Computed values

At the level of a mean-field microkinetic model on rev-vdW-DF2 (worse than guessing on published processes), thermal ALD of Mo2N on Mo/N-terminated β-Mo2N(001) from MoF5, then NH3 (doses: 10 Pa for 2 s then 100 Pa for 10 s, with 5 s purges) (remark: this model missed its lab check; the model lacks some of a nitride's states, so a lack of growth may be false; growth from the precursor alone may be false; saturation is unsure, as dense layers rebuild the surface; no growth of Mo2N; that may be false, as this functional puts deposition too far uphill) shows a net Mo growth per cycle at 100 °C of 0.00 atoms/nm², a net N growth per cycle at 100 °C of 0.00 atoms/nm², a net Mo growth per cycle at 200 °C of 0.00 atoms/nm², a net N growth per cycle at 200 °C of 0.00 atoms/nm², a net Mo growth per cycle at 300 °C of 0.00 atoms/nm² and a net N growth per cycle at 300 °C of 0.00 atoms/nm².
According to DD-r2SCAN, sulfur on the zinc site (S_Zn) in sphalerite (ZnS) (total magnetic moment 1 μB for q = +1 and 0 μB for q = 0) has a (+1/0) charge transition level above the VBM of 0.90 eV and a (+1/0) charge transition level below the CBM of 3.04 eV.
At the PW6B95-D3(BJ)//ωB97X-D3(BJ) level, an intermediate of the gas-phase ligand exchange Ir(acac)(cod) + Al(CH3)3 → Ir(CH3)(cod) + Al(acac)(CH3)2 (singlet, with both the old and the new bonds; acac: acetylacetonate, cod: 1,5-cyclooctadiene) (remark: not checked against measurements) shows a H − H(separated reactants) at 298 K of -98.1 kJ/mol.
According to GGA-PBEsol, the band of the symmetric Ru-O stretch of O bonded to three Ru (4 modes per cell) on Ru(0001) covered by a quarter monolayer of hcp-hollow O in a (2×2) structure (lateral cell size 1.0 nm²) (remark: not checked against measurements) has an integrated IR absorption intensity per cell, polarised along the surface normal of 12 km/mol.
According to rev-vdW-DF2, the band of the Si-O stretch of O bonded to Al and Si (mixed with the Al-O stretch of O bonded to Al and Si; one mode per cell) at the reacting site before the step Al-O-H* + Hf(NMe2)4 → Al-O-Hf(NMe2)3* + HNMe2 (earlier: AlMe3 monomer binds at O-H and loses Me as CH4, then H2O replaces the grafted group's Me with OH, releasing CH4 (twice)) on α-cristobalite SiO2(101) with 4.9 single silanols per nm² (1.6 nm² cell) (remark: not checked against measurements) has an integrated IR absorption intensity per cell, polarised along the surface normal of 140 km/mol.
According to r2SCAN+rVV10//rev-vdW-DF2, the reaction IrCp(CO)* → Ir(Cp)* + CO* on Ir(100) (remark: this method puts whole depositions too far uphill; an adsorbate's ring lies on the surface, and has nearly left its metal) has a reaction energy at infinite separation of the adsorbed species of -0.38 eV.
According to rev-vdW-DF2, hydrogen interstitial in the subsurface region of θ-CuAl2(001) (Al-terminated) (H in its lowest-energy position at 2.15–5 Å depth, 1.4 atoms nm⁻²) has a smallest of the three hydrogen vibration frequencies in the rigid-lattice approximation of 512 cm-1, a second lowest of the three H normal-mode frequencies in a rigid host of 597 cm-1 and a vibrational wavenumber of H in the frozen host (highest of its three modes) of 1789 cm-1.
At the r2SCAN ΔSCF on r2SCAN+rVV10 geometries level, a C atom (in C12H30N4W; bonded to N and 3 C; one of 2 alike) of reacted W(NtBu)2(NMe2)2 (split into C10H24N3W (on N and Ta) and C2H6N (on Ta)) on bare cubic TaN(100), distorted (coverage 0.65 per nm²) (remark: not checked against measurements; the thin slab distorts; the surface is metastable, as it has a lower form; the slab is probably too thin, so it may be 0.4 eV off; other products may be lower; the hole is probably overscreened in this small cell) shows a core-level C 1s binding-energy shift (relative to C bonded to N and 3 C in gaseous W(NtBu)2(NMe2)2, after adding the adsorbate-free surface's work function) of -1.02 eV and a final-state (screening) part of the C 1s shift (relative to C bonded to N and 3 C in gaseous W(NtBu)2(NMe2)2, after adding the adsorbate-free surface's work function) of -1.69 eV.